Calculated properties

* monoclinic wolframite-type CuWO$_{4}$: r2SCAN meta-GGA C$_{44}$ 74.5 GPa, C$_{55}$ 62.0 GPa, C$_{66}$ 41.1 GPa, C$_{15}$ 49.1 GPa, C$_{25}$ 27.8 GPa, C$_{35}$ 21.0 GPa